Simulation summary

formula, space group, case, method, remark, bulk elastic modulus [GPa]
CdAg₂SiSeTe₃, "P1, No. 1", P1 order with 42% unlike pairs, PET-OMAD-S (machine-learned potential), -, 47
NbHfN, "P4/nmm, No. 129", -, PET-OMat-S (machine-learned potential), -, 210
SnAu₄Sb, "P4mm, No. 99", -, HSE06, -, 97
Pt₁₃Pd₂, "P1̄, No. 2", -, EAM (force field), -, 284
AlCa₂LiSe₄, "I4̄, No. 82", -, PBEsol, -, 26
AlIrTiBe, "F4̄3m, No. 216", -, PET-OMat-S (machine-learned potential), -, 177
Ga₄CoMn₃Y₂, "P4̄m2, No. 115", -, PET-OMat-S (machine-learned potential), not the ground state, 89
AcKCl₄, "Fd3̄m, No. 227", -, MACE-MPA-0 (machine-learned potential), -, 27
Ir₇Cr, "Fm3̄m, No. 225", -, PET-OMat-S (machine-learned potential), -, 311
AgPt₅, "Cmmm, No. 65", -, EAM (force field), -, 265
LaHI2, R3m, -, MACE-MPA-0+D3(BJ) (machine-learned potential), -, 19
CdAl₇Ir₂Sr₂, "P2/m, No. 10", -, PET-MAD-S 1.6 (machine-learned potential), -, 67
Cd₂Cu₂Ba₂Te₅, "C2/m, No. 12", -, SevenNet-0 (machine-learned potential), -, 31
TiCo5, Cm, -, EAM (force field), -, 165
1T-Sc₂CCl₂, -, -, rVV10, -, 50
Na2AgCuTe2, P-6m2, -, PBEsol, -, 33
Al₄NP₂As, "Pm, No. 6", on the lattice of Ga4NP2As, PBEsol, -, 90
Ru₂ScBP, "Cmcm, No. 63", -, r²SCAN, -, 201
BaNiCu2, R3m, -, MACE-MPA-0 (machine-learned potential), -, 49
Ti4GaC2O, P-6m2, -, PBEsol, -, 187
Cd₂HgTe₃, "Cm, No. 8", on the lattice of HgZn2Te3, PET-OMAD-S (machine-learned potential), doubtful: this method may have relaxed the cell to another structure than the given one, 39
Ba3GeAlSn2, Imm2, -, PBEsol, -, 35
TaNaO₂, "P6₃/mmc, No. 194", -, LDA, -, 179
Ag₃RhSc₄, "P4/mmm, No. 123", -, r²SCAN, -, 100